Simulation summary

[rev-vdW-DF2] SnGe3Br8 in P-6m2, #187, -4.5% equibiaxial strain in (0001): relative change in the (0001) interplanar spacing = 1.027 %
[r2SCAN meta-GGA] Pt5Ba in P6/mmm, #191, -0.5% equibiaxial strain in (0001): relative change in the (0001) interplanar spacing = 0.408 %
[DFT-LDA] Zn3S2Te in P3m1, #156, +2% equibiaxial strain in (0001): relative change in the (0001) interplanar spacing = -1.223 %
[DFT (PBE)] ZrCe2O6 in P-3m1, #164, +1.6% equibiaxial strain in (0001): relative change in the (0001) interplanar spacing = -1.756 %
[DFT (PBEsol)] Li2NbBiO6 in R3, -3% biaxial strain in the (0001) plane: relative change in the (0001) interplanar spacing = 1.302 %
[DFT (PBEsol)] Zr2HfS6 in P-3m1, #164, -1.5% equibiaxial strain in (0001): relative change in the (0001) interplanar spacing = 2.141 %
[DFT (PBE)] Ga2Zn3O6 in R3m, #160, +2% equibiaxial strain in (0001): relative change in the (0001) interplanar spacing = -1.521 %
[DFT (PBEsol)] BiCoO3 in R3c, -1% biaxial strain in the (0001) plane: relative change in the (0001) interplanar spacing = 1.131 %
[PBE+D3(BJ)] SnZrTe4 in P3m1, #156, -0.8% equibiaxial strain in (0001): relative change in the (0001) interplanar spacing = 0.646 %
[DFT (PBE)] nickeline (nickel monoarsenide) in P63/mmc, #194, -0.8% equibiaxial strain in (0001): relative change in the (0001) interplanar spacing = 0.762 %
[DFT (PBE)] Mg8S4Se3Te in P3m1, #156, +1.5% equibiaxial strain in (0001): relative change in the (0001) interplanar spacing = -1.150 %
[DFT (PBE)] AlBN2 in P3m1, #156, -4.5% equibiaxial strain in (0001): relative change in the (0001) interplanar spacing = 1.266 %
[PBE+D3(BJ)] NbZrHf2S8 in P-3m1, #164, -1% equibiaxial strain in (0001): relative change in the (0001) interplanar spacing = 0.335 %
[DFT (PBEsol)] Sn3SiGe5C9 in P31m, #157, -1% equibiaxial strain in (0001): relative change in the (0001) interplanar spacing = 0.313 %
[DFT (PBE)] Ti3C2Ge in P63/mmc, #194, -2.4% equibiaxial strain in (0001): relative change in the (0001) interplanar spacing = 1.335 %
[DFT (PBE)] InScN2 in R-3m, #166, +2% equibiaxial strain in (0001): relative change in the (0001) interplanar spacing = -1.037 %